crystal & method & remark & Sc-C distance in the transition state (breaking bond) [Å] & magnitude of the transition state's imaginary frequency (rigid slab) [cm-1] & net Bader charge on the adsorbate in the transition state [e] & zero-point correction to the forward barrier [eV] \\
\hline
reaction Sc(cyclo[CCHCHCHCH])Cp2* → ScCp2* + cyclo[CCHCHCHCH]* on Al/Sc-terminated Al3Sc(111) & rev-vdW-DF2 & the surface itself rearranges & 3.46 & 76 & -1.32 & 0.00 \\